Computed values

Compound, Symmetry, Case, Functional, Remark, Highest optical phonon frequency at Γ [cm-1]
V₂WS₆, No. 148, -, r2SCAN+rVV10, without LO-TO splitting, 442
PtRu, No. 123, -, PBEsol, without LO-TO splitting, 212
NiPtGeSi, No. 25, at 5 GPa, SevenNet-0 (machine-learned potential), without LO-TO splitting, 417
SnCu₂MgTeSe₃, No. 8, -, r2SCAN, without LO-TO splitting, 289